formula; space group; case; method; result
Ca2GeO4; P21/c; -; GGA-PBEsol; heat of formation -2.61 eV per atom
V2MoRu; Fm-3m; at 6 GPa; SCAN; cell volume per atom 13.4 Å^3/atom
molybdenum; Fm-3m; -; WC; "average DOS within approximately ±0.2 eV of the Fermi level 1.241 states/eV per atom; mean Fermi velocity ⟨vF⟩ 5.622 10⁵ m/s"
SnSi4CGe4; Cm; +0.8% biaxial strain parallel to (001); PET-MAD-S 1.6 (machine-learned potential); "strain energy 1.301 meV atom⁻¹; average in-plane stress (tensile positive) 1.322 GPa"
Pd3PtSr2As4; Cm; -; PET-MAD-S 1.6 (machine-learned potential); cell volume per atom 20.2 Å^3/atom
PdCoMn2Ge2; P-6m2; fixed Mn2CoNiGe2 cell; GGA-PBEsol; "average nearest-neighbor distance 2.359 Å; average Pd-site bond length (11 nearest neighbors) 2.558 Å"
CuPt-ordered copper gallium sulfide; -; -; GGA-PBE; heat of formation -0.40 eV per atom
HfZr3; P-6m2; -; GGA-PBEsol; heat of formation 0.00 eV per atom
ZrSiC2; R3m; fixed TiSiC2 cell; GGA-PBEsol; "average nearest-neighbor distance 1.889 Å; average Zr-site bond length (4 nearest neighbors) 2.062 Å"
ordered Ge0.75Si0.25; P-6m2; -; GFN1-xTB (tight binding); bulk modulus B0 73 GPa
D03 Fe3Ga; Fm-3m; -; LDA; magnetization M 1.48 μB/atom
WZrC2; Pmm2; -; SCAN; "average DOS within approximately ±0.2 eV of the Fermi level 0.695 states/eV per atom; mean Fermi velocity ⟨vF⟩ 3.058 10⁵ m/s"